Calculated properties

Sb at the Σ13 (510)[001] symmetric tilt grain boundary in bcc Mo, one solute per 0.76 nm² of GB, occupying the Mo site that is most compressed by r2SCAN (remark: this method missed its lab check) => segregation energy relative to a substitutional site in bulk Mo (negative = favorable segregation) -0.19 eV